Calculated properties

Tl₂PdCl₃Br in #38, Zn-for-Tl substitution (Zn_Tl), 1 of 8 replaced by HSE06 → computed HOMO-LUMO energy gap ΔEHL 0.000 eV